First-principles data

orthorhombic Sc3Ga2N5 (Immm, no. 71), (0 1 0) face, 4.4 Å film by HSE06 → surface energy 0.96 J m-2
orthorhombic Ca7Pd2Au2 (Imm2, no. 44), (0 1 0) face, 22.9 Å film by r2SCAN → surface energy 0.74 J m-2
trigonal NiPtBi2 (P-3m1, no. 164), (11-20) face, 8.5 Å film by PBEsol → surface energy 0.86 J m-2
tetragonal NbPd2Al3 (P4/mmm, no. 123), (1 0 1) face, 11.3 Å film by MS-PBEl (remark: doubtful: it includes the strain energy of another functional's geometry) → surface energy 1.91 J m-2
rhombohedral CaCu2Al (R3m, no. 160), (11-20) face, 10.4 Å film by r2SCAN → surface energy 1.19 J m-2
Pt8In (I4/mmm), (100) surface, 16.8 Å film by PBEsol → surface energy 2.31 J m-2
monoclinic Rb2H2Te (C2/c, no. 15), (0 1 0) face, 8.9 Å film by PET-OMAD-S (machine-learned potential) → surface energy 0.16 J m-2
hexagonal Hf2CrB6 (P6/mmm, no. 191), (10-10) face, 13.8 Å film by HSE06 (remark: doubtful: it includes the strain energy of another functional's geometry) → surface energy 3.30 J m-2